Simulation summary

Compound & System & Method & Remark & ¹¹⁵In NMR quadrupolar coupling magnitude abs(C_Q), averaged over 13 In sites [MHz] & ¹¹⁵In quadrupole coupling e²qQ/h (C_Q), smallest magnitude among 13 sites occupied by In [MHz] & ¹¹⁵In nuclear quadrupole coupling constant C_Q (absolute value, maximum over 13 indium sites) [MHz] & Standard deviation (1σ) of the magnitude of the ¹¹⁵In quadrupolar coupling constant C_Q over 13 In sites [MHz] & ¹¹⁵In NMR quadrupolar coupling magnitude abs(C_Q), averaged over the 4 sites with 4 In–O bonds each [MHz] & ¹¹⁵In NMR quadrupolar coupling magnitude abs(C_Q), averaged over the 7 sites with 5 In–O bonds each [MHz] \\
\hline
amorphous InGaZnO4 (cooled at 270 K/ps) & metal atom (of those within 4 Å) whose 1s level changes most at an O vacancy (charge +2) & LAK on r2SCAN geometries & such values missed their lab check, which had only other elements; a learned potential made the glass; some sites aren't minima in HSE06; some sites include a lasting rearrangement of the glass & 286 & 131 & 494 & 101 & 368 & 269 \\